InGaAlP3 [C2221] | PET-OMAD-S+D3(BJ) (machine-learned potential) | Debye temperature derived from elastic moduli 365.9 K
YZnGa2 [P4/mmm] | PBEsol | Debye temperature derived from elastic moduli 364.6 K
TiWC [Cm] | PBEsol | Debye temperature derived from elastic moduli 517.9 K
Na3ClF2 [P-3m1] | SOGGA11 | Debye temperature derived from elastic moduli 340.3 K